Simulation summary

Crystal  Case  Method  Remark  Bonded Cl–Ti distance [angstrom]  Minimum Cl–Zr bond distance to the substrate [angstrom]  Maximum bond length r_max(Cl–Zr_surf) [angstrom]  Height above the topmost non-hydrogen atom of the adsorbate-free surface [angstrom]
bare, unpassivated (1̄11) surface of the monoclinic polymorph of ZrO₂  Cl atom (in Cl3Ti; bonded to Ti, and to 2 Zr of the surface) of the adsorbed product of the step TiCl3* → TiCl2* + Cl* (earlier: TiCl4 dissociates at its bond to Cl), coverage 0.75 per nm²  r²SCAN+rVV10  the product may have lower forms  2.97  2.71  3.01  0.9